Computed values

1. interstitial H near the interface of SiO2 on relaxed Si0.25Ge0.75(001), 1.0 Å into the amorphous SiO2 from interface 2, bonded to 1 Ge + 1 Si at charge +1, bonded to 1 Si at charge -1: r²SCAN (remark: one site in one model; its depth differs with its charge; the same calculation in HSE06 missed its lab check) +1/-1 CTL relative to the Si₀.₂₅Ge₀.₇₅ VBM 0.25 eV